Calculated properties

KCoFe2Br8 [P1] by r²SCAN+U+rVV10 → on-site magnetic moment m_Co -2.62 μ_B
(NH4)2V(NH3)Cl5 [Pnma] by r²SCAN+U+rVV10 → largest local spin moment inside an integration sphere 1.62 μ_B, ΔE (lowest non-altermagnetic order minus lowest altermagnetic order) -0.2 meV per magnetic atom
Li2GeF6 [P321] by r²SCAN → nearest-neighbour Ge–F distance 1.80 Å, nearest-neighbour Li–F distance 1.94 Å
AgP2 [C2/m] by r²SCAN → average Bader volume per Ag atom 19.1 Å^3, average Bader volume per P atom 17.8 Å^3
Fe4O5F3 [P1] by r²SCAN+U → nearest-neighbour Fe–O distance 1.82 Å, nearest-neighbour Fe–F distance 1.99 Å
Sr2RhPtIn4 [Amm2] by r²SCAN → lightness in the CIE L*a*b* color space 74, CIELAB red-green coordinate a* 3, b* -1, chroma in the CIE L*a*b* colour space 3
MnSO4·4H2O [P2_1/c] by r²SCAN+U+rVV10 → conduction-band effective mass at 3° from the c axis 0.50 m0, electron effective mass perpendicular to that direction 0.51 m0
FeCoNi3 [Cmcm] by r²SCAN → elastic stiffness C11 313 GPa, elastic stiffness C12 163 GPa, elastic stiffness C13 163 GPa, elastic stiffness C22 277 GPa, elastic stiffness C23 198 GPa, elastic stiffness C33 274 GPa
Tl3RuBr2F6 [C2/m] by r²SCAN → E_form -1.66 eV per atom
Ag3ZrTe4 [P-43m] by r²SCAN+rVV10 → DOS at E_F with SOC 0.85 per eV per atom
Rb6NiSi2O8 [P-1] by r²SCAN+U → volume 18.8 A^3/atom
HfNbN [P3m1] by r²SCAN → real part of the relative permittivity at 633 nm 4.4, optical dielectric constant (imaginary part, 633 nm) 23